Computed values

When the In_Ge defect (4-fold site) in Zn4AgLa2Ge3 in #21 (1 in 9) is calculated with DFT-r2SCAN, the average DOS within approximately ±0.4 eV of the Fermi level is 0.281 states/eV per atom.
We ran M06-SX on the Re_Al defect (site 3 of 3) in aluminum tetraoxycarbide (Al4CO4) in #36 (1 in 16) and found that its theoretical largest spacing between adjacent energy levels near the Fermi level is 2.111 eV, its theoretical electronic gap between occupied and empty levels is 2.111 eV, its total magnetization of the cell is 2 μ_B and its largest single-site spin moment (m_max) is 1.631 μ_B.
When the neutral V_O defect (4-fold site) in FeRbS2O8 in #147 (36-atom cell) is calculated with LDA+U (remark: not the ground state), the total magnetization of the cell is 15 μ_B and the largest single-site spin moment (m_max) is 4.193 μ_B.
We ran vdW-DF-C09 on a (010) film of LaYIrGa (about 10 Å thick (on the ordered crystal's own axes), with Sn for the outermost Ga) and found that its average DOS within approximately ±0.2 eV of the Fermi level is 0.797 states/eV per atom.
When a neutral In interstitial in In3Ga3AlSb7 in Cm (42-atom cell) is calculated with DFT-r2SCAN, the largest displacement of a host atom is 2.713 Å.
We ran vdW-DF3-opt2 on the Sn_Ga defect in Ga2In in #227 (1 in 16) (remark: doubtful) and found that its average DOS within approximately ±0.4 eV of the Fermi level is 0.436 states/eV per atom.
When the Fe_Ga defect (site 1 of 4) in Ga4In2As5Sb in #6 (1 in 8) is calculated with B3LYP (remark: doubtful: the moment doesn't fit the electron count, so bands are partly filled on this k-mesh), the theoretical electronic gap between occupied and empty levels is 0.000 eV, the total magnetization of the cell is 4 μ_B and the largest single-site spin moment (m_max) is 3.394 μ_B.
When a neutral Al-on-Ta antisite in TaIrAl in P-62m (27-atom cell) is calculated with DFT-r2SCAN, the average nearest-neighbor outward relaxation at the defect site is -0.016 Å and the largest displacement of a host atom is 0.047 Å.
When Al4NiCo5Ta2 in #139 is calculated with DFT-r2SCAN, the average DOS within approximately ±0.4 eV of the Fermi level is 0.536 states/eV per atom and the mixing enthalpy with respect to P4/mmm TaCo3Al2 and P4/mmm TaNi3Al2 is 3.070 meV atom⁻¹.
We ran vdW-DF-cx on the neutral Ca_Sr defect in Ir2CaSrSi2 in #99 (24-atom cell) and found that its average DOS within approximately ±0.4 eV of the Fermi level is 0.472 states/eV per atom.
We ran DFT-PBEsol on a film with its surfaces parallel to the (110) planes of ZnNi2Mo (about 7 Å thick, with Ti for the outermost Mo) and found that its theoretical VBM–CBM gap is 0.00 eV.
When the In_Ga defect (site 2 of 2) in Ga3Sc5 in #12 (1 in 12) is calculated with vdW-DF-C09, the average DOS within approximately ±0.4 eV of the Fermi level is 0.978 states/eV per atom.
We ran DFT-r2SCAN on a (010)-oriented surface of neodymium dioxide (NdO2) in #12 (8.0 Å film) and found that its magnetic moment per atom is 1.00 μ_B/atom.
When the neutral V_Zr defect in AlRuZr in #157 (27-atom cell) is calculated with BEEF-vdW, the average DOS within approximately ±0.4 eV of the Fermi level is 0.665 states/eV per atom.
When a (100)-oriented surface of InCuPt2 in #139 (4.0 Å film) is calculated with PET-OMat-S (machine-learned potential), the surface energy per unit area is 1.38 J m⁻².
We ran DFT-PBEsol on a (100)-oriented surface of IrMnBaAs2 in #119 (3.9 Å film) (remark: not the ground state) and found that its average DOS within approximately ±0.2 eV of the Fermi level is 0.509 states/eV per atom and its largest single-site spin moment (m_max) is 3.420 μ_B.